formula & case & method & remark & result \\
\hline
clean Pd(111) & Cl atom (bonded to 3 Pd of the surface) of reacted ClF3 (split into Cl (on Pd) and 3 × F (on Pd)), areal coverage of 0.95 per square nanometer & r²SCAN ΔSCF on r²SCAN+rVV10 geometries & not checked against measurements; other products may be lower & Cl 2p3/2 BE shift from Cl with 3 bonded F neighbors in ClF$_3$ vapor (WF of the adsorbate-free surface added) -9.52 eV; initial-state Cl 2p3/2 binding energy shift (vs. Cl bound to 3 F in gaseous ClF$_3$, work function of the adsorbate-free surface added) -5.18 eV; final-state (FS) term of the Cl 2p3/2 CLS (ref. Cl bound to 3 F in ClF$_3$ gas, adsorbate-free surface WF added) -4.34 eV \\
clean monoclinic ZrO$_2$($\bar{1}$11) slab & Cl atom (bonded to 3 Zr of the surface) of the adsorbed product of the step SiCl3* → SiCl2* + Cl* (earlier: Si2Cl6 dissociates at its bond to SiCl3; SiCl3 = trichlorosilyl), areal coverage of 0.75 per square nanometer & r²SCAN ΔSCF on r²SCAN+rVV10 geometries & not checked against measurements; the product may have lower forms & Cl 2p3/2 core-electron binding energy shift (ΔCEBE) relative to Cl bound to Si in an isolated Si$_2$Cl$_6$ molecule -2.22 eV; initial-state contribution to the Cl 2p3/2 core-level shift relative to Cl bonded to Si in gas-phase Si$_2$Cl$_6$ -0.68 eV; final-state contribution to the Cl 2p3/2 core-level shift relative to Cl bonded to Si in gas-phase Si$_2$Cl$_6$ -1.54 eV \\